Simulation summary

Crystal, Space group, System, Functional, Result
Ga2NiRhLa, P4/nmm, "(100) facet, 8.5 Å thick", PBEsol+DMFT, largest lasting magnetic moment of any d shell in the paramagnetic regime 0.068 Bohr magnetons; instantaneous d-shell moment (maximum over sites) 1.181 Bohr magnetons; quasiparticle mass renormalization 1.114
NbVAl2, P4/mmm, -, PBEsol+DMFT, largest lasting magnetic moment of any d shell in the paramagnetic regime 0.380 Bohr magnetons; instantaneous d-shell moment (maximum over sites) 1.907 Bohr magnetons
CrLiRb2Br6, P-3m1, "(10-10) facet, 12.6 Å thick", PBEsol+DMFT, largest lasting magnetic moment of any d shell in the paramagnetic regime 3.159 Bohr magnetons; instantaneous d-shell moment (maximum over sites) 3.329 Bohr magnetons
RuTaBa2O6, P4/mmm, "substitutional nitrogen on the oxygen site (next to 2 Ta), on 1 of 24 sublattice sites", PBEsol+DMFT, largest lasting magnetic moment of any d shell in the paramagnetic regime 0.695 Bohr magnetons; instantaneous d-shell moment (maximum over sites) 1.467 Bohr magnetons
1T-VSe2, P-3m1, "La substituting for V, 1 in 9", PBEsol+DMFT, largest lasting magnetic moment of any d shell in the paramagnetic regime 1.065 Bohr magnetons; instantaneous d-shell moment (maximum over sites) 2.107 Bohr magnetons
beta-WP2, -, "substitutional chromium on the tungsten site, on 1 of 12 sublattice sites", PBEsol+DMFT, largest lasting magnetic moment of any d shell in the paramagnetic regime 0.258 Bohr magnetons; instantaneous d-shell moment (maximum over sites) 1.891 Bohr magnetons
BaCuCrTe3, P21/m, "(010) surface, 4.2 Å film", PBEsol+DMFT, largest lasting magnetic moment of any d shell in the paramagnetic regime 3.668 Bohr magnetons; instantaneous d-shell moment (maximum over sites) 3.858 Bohr magnetons
Sc2Ti2Sn2O, I4/mmm, "neutral O vacancy, 35-atom cell", PBEsol+DMFT, largest lasting magnetic moment of any d shell in the paramagnetic regime 0.401 Bohr magnetons; instantaneous d-shell moment (maximum over sites) 1.693 Bohr magnetons
CrBaS2, P4/nmm, "(001) facet, 9.0 Å thick", PBEsol+DMFT, largest lasting magnetic moment of any d shell in the paramagnetic regime 3.794 Bohr magnetons; instantaneous d-shell moment (maximum over sites) 3.940 Bohr magnetons
Co3Fe2, -, "thin (0001)-oriented layer, parent-cubic {111} orientation, thickness of about 10 Å, with replacement of the outermost iron by manganese", PBEsol+DMFT, largest lasting magnetic moment of any d shell in the paramagnetic regime 2.050 Bohr magnetons; instantaneous d-shell moment (maximum over sites) 2.819 Bohr magnetons
full-Heusler FeCo2Si, -, -, PBEsol+DMFT, largest lasting magnetic moment of any d shell in the paramagnetic regime 2.518 Bohr magnetons; instantaneous d-shell moment (maximum over sites) 2.723 Bohr magnetons
AgNiCaGe, P4/nmm, "substitutional silicon on the germanium site, on 1 of 8 sublattice sites", PBEsol+DMFT, largest lasting magnetic moment of any d shell in the paramagnetic regime 0.063 Bohr magnetons; instantaneous d-shell moment (maximum over sites) 0.979 Bohr magnetons
W3VN4, Pmm2, -, PBEsol+DMFT, largest lasting magnetic moment of any d shell in the paramagnetic regime 0.242 Bohr magnetons; instantaneous d-shell moment (maximum over sites) 1.759 Bohr magnetons
Au2Mn, Pnma, "substitutional zinc on the manganese site, on 1 of 8 sublattice sites", PBEsol+DMFT, largest lasting magnetic moment of any d shell in the paramagnetic regime 3.851 Bohr magnetons; instantaneous d-shell moment (maximum over sites) 3.938 Bohr magnetons
RuCo3La2Ge4, P-4m2, -, PBEsol+DMFT, largest lasting magnetic moment of any d shell in the paramagnetic regime 0.446 Bohr magnetons; instantaneous d-shell moment (maximum over sites) 1.466 Bohr magnetons
MnCuSrTe3, P21/m, "neutral antisite manganese on the copper sublattice, cell size N_atoms = 24", PBEsol+DMFT, largest lasting magnetic moment of any d shell in the paramagnetic regime 4.029 Bohr magnetons; instantaneous d-shell moment (maximum over sites) 4.117 Bohr magnetons